1. gas-phase reaction GaF3(PMe3) → GaF3 + PMe3: a collision-limit estimate on PBE0-D3(BJ) (remark: not checked against measurements) log10 of an upper bound on the high-pressure rate constant in s⁻¹ at 200 °C -0.7, log10 of an upper bound on the high-pressure rate constant in s⁻¹ at 300 °C 2.5, log10 of an upper bound on the high-pressure rate constant in s⁻¹ at 400 °C 4.8
2. the gas-phase reaction IrCp(CO)(PEt3) → IrCp(CO) + PEt3: a collision-limit estimate on ωB97M(2)//PBE0-D3(BJ) (remark: not checked against measurements; a ground state's spin is unsure) log10 of an upper bound on the high-pressure rate constant in s⁻¹ at 200 °C -16.4, log10 of an upper bound on the high-pressure rate constant in s⁻¹ at 300 °C -10.0, log10 of an upper bound on the high-pressure rate constant in s⁻¹ at 400 °C -5.4
3. gas-phase reaction AlCl2(OiPr) → AlCl(OiPr) + Cl: a collision-limit estimate on r2SCAN-D4//PBE0-D3(BJ) (remark: not checked against measurements) log10 of an upper bound on the high-pressure rate constant in s⁻¹ at 200 °C -36.0, log10 of an upper bound on the high-pressure rate constant in s⁻¹ at 300 °C -26.8, log10 of an upper bound on the high-pressure rate constant in s⁻¹ at 400 °C -20.3
4. gas-phase reaction ZrEt(NMe2)3 → ZrEt(NMe2)2 + NMe2: a collision-limit estimate on ωB97M(2)//PBE0-D3(BJ) (remark: not checked against measurements) log10 of an upper bound on the high-pressure rate constant in s⁻¹ at 200 °C -22.6, log10 of an upper bound on the high-pressure rate constant in s⁻¹ at 300 °C -15.2, log10 of an upper bound on the high-pressure rate constant in s⁻¹ at 400 °C -10.0